First-principles data

DFT (PBEsol) gives decohesion at a (100) layer of arsenic atoms substituting for iron in cubic Fe (iron) in Im-3m, cubic (Γ_As = 3.22 nm⁻² (1 per 4 primitive 2D cells), cell charge q = 0, cleaved between atomic planes spaced by 1.39 Å) (remark: not checked against measurements) a change in rigid work of separation per As atom relative to the pure crystal of -1.73 eV, a maximum traction under rigid separation of 35.2 GPa and a relative shift of the maximum traction from the pure-crystal value of -14.3 %.
PBEsol on rescaled r2SCAN geometries gives cleavage through a sheet of As on Si sites in the (111) plane of Si in Fd-3m (3.9 As per nm² or 1 per 2 primitive cells of the plane, neutral cell, cut between atomic planes 2.36 Å apart) (remark: not checked against measurements) a change in rigid work of separation per As atom relative to the pure crystal of -1.60 eV, a σ_max of the rigid traction–separation curve (estimated at the r²SCAN peak position) of 15.8 GPa and a peak traction change Δσ_max/σ_max,0 relative to the pure crystal (estimated at the r²SCAN peak opening) of -26.0 %.